DFT results

Formula & Symmetry & Theory & Remark & net spin moment [μB/atom] \\
\hline
Zn$_2$Ba$_2$As$_2$O & P$\bar{6}$m2 & r²SCAN & - & 0.00 \\
LiSrSb & F-43m & LDA & - & 0.00 \\
Pt$_2$LaSrSb$_2$ & P$\bar{6}$m2 & PBEsol & - & 0.00 \\
SnCd$_2$Se$_4$ & I$\bar{4}$ & HSE06 & - & 0.00 \\
AgTh$_2$Sb$_3$ & P$\bar{4}$m2 & PBEsol & - & 0.00 \\
PtKRb$_2$Ge$_4$ & Pmmn & r2SCAN+rVV10 & - & 0.00 \\
InCl3 & C2/m & r2SCAN+rVV10 & - & 0.00 \\
Zr$_5$As$_3$P & P6$_3$/mcm & r²SCAN & - & 0.00 \\
SrAg4Sb2 & R-3m & r²SCAN & - & 0.00 \\
Li4WO5 & P-1 & r²SCAN & - & 0.00 \\
HfIrSn4 & P4/nbm & r²SCAN & - & 0.00 \\
AgPbMgF7 & Imma & r²SCAN & - & 0.00 \\
HgZnCr2O8 & C2/m & r²SCAN & - & 0.00 \\
PdSrS$_2$ & P4/mbm & r²SCAN & - & 0.00 \\
Y$_3$CaSi$_4$C$_2$ & P2/m & r²SCAN & - & 0.00 \\
PtRe$_2$ & P6$_3$/mmc & r²SCAN & - & 0.00 \\
Sr3ZnTa2O9 & P-3m1 & r²SCAN & - & 0.00 \\
C49-TiSi$_2$ & - & r²SCAN & - & 0.00 \\
LaIn3 & Pm-3m & r²SCAN & - & 0.00 \\
ZrGa$_2$Cl$_6$ & R$\bar{3}$ & rVV10 & - & 0.00 \\
ZnMgLa & P$\bar{6}$2m & r²SCAN & - & 0.00 \\
SbSO$_4$Cl & Cc & r²SCAN & - & 0.00 \\
cubic CaSiO$_3$ perovskite & Pm$\bar{3}$m & HSE06 & - & 0.00 \\
DyBO3 & P212121 & r²SCAN & 4f moments left out & 0.00 \\
CrLuC$_2$ & P6$_3$/mmc & r²SCAN & - & 0.00 \\
SrPd2Ga2 & I4/mmm & r²SCAN & - & 0.00 \\
Cu2TeI & P4mm & r2SCAN+rVV10 & - & 0.00 \\
Tc2BH & P-3m1 & r²SCAN & - & 0.00 \\
CNBr & Pmmn & r2SCAN+D4 & - & 0.00 \\
K$_2$NaS$_3$C$_3$N$_3$ & R3c & r²SCAN & - & 0.00 \\
IrY$_2$I$_2$ & P$\bar{3}$m1 & r2SCAN+rVV10 & - & 0.00 \\
LiTlHPO3 & C2 & r2SCAN+rVV10 & - & 0.00 \\